Calculated properties

Compound	Space group	Functional	Bulk elastic modulus [GPa]
LaBe2B3O8	No. 9	r²SCAN+rVV10	189
ThHfGe2C12	No. 156	DFT-PBEsol	18
Ca2Bi	No. 139	r²SCAN+rVV10	36
Na2YS2	No. 164	DFT-r2SCAN	26
ordered Cd0.25Zn0.75Sb2	No. 4	r²SCAN+rVV10	45
TaFe2Ru9Ga2Al4	No. 12	DFT-r2SCAN	233
YSc(BO3)2	No. 148	DFT-r2SCAN	161
LiCaSn	No. 194	DFT-PBEsol	36